Simulation summary

Ru (0001), bare, reaction Ti(NMe2)4 → Ti(NMe2)3* + NMe2* (Ti(NMe2)4 = tetrakis(dimethylamido)titanium) at a full inhibitor layer of acetic acid (bound by AcOH → C2H3O2* + ½ H2; 7.6 per nm²), lateral cell area 1.57 nm², under 10 Pa of gas; transition-state theory on r2SCAN+rVV10 (remark: not checked against measurements; from a constrained structure, not a true saddle; the inhibitors move aside, over an unknown barrier; with estimated vibrations); log10 of the pre-exponential factor for the reaction from the adsorbed state in s⁻¹ at 250 °C 8.1; log10 of the first-order rate constant for reaction of the adsorbed species, in s⁻¹, at 250 °C -52.1
amorphous SiO2 with 4.1 OH per nm², reaction [C2F3O2]* + MoO2Cl2 → Cl* + [C2F3O2]MoO2Cl at a full inhibitor layer of CF3COOH (bound by CF3COOH + OH* → C2O2F3* + H2O; 3.4 per nm²), less one molecule per cell,, 1.45 nm² cell, gas at 10 Pa; transition-state theory on r2SCAN+rVV10 (remark: not checked against measurements; an unconfirmed saddle; one patch of a glass that a learned potential made; the slab has a lower form; with estimated vibrations); log10 of the pre-exponential factor for the reaction from the adsorbed state in s⁻¹ at 400 °C 11.5; log10 of the first-order rate constant for reaction of the adsorbed species, in s⁻¹, at 400 °C 0.6